First-principles data

1. Cu2SiTe3 (No. 36): DFT-PBEsol Debye temperature from elastic constants 243.9 K
2. MgTaRh2 (No. 123): DFT-PBEsol Debye temperature from elastic constants 305.9 K